First-principles data

* N_O in a-InGaZnO4, oxygen position formerly bound to one zinc (1.97 Å) and three indium atoms (2.06, 2.20, 2.21 Å): DD-PBE0 (remark: a learned potential made the glass; not checked against measurements, and a related check on crystals missed; one site in one model) (+/-) CTL below the CBM 1.84 eV, (+/-) CTL above the VBM 1.49 eV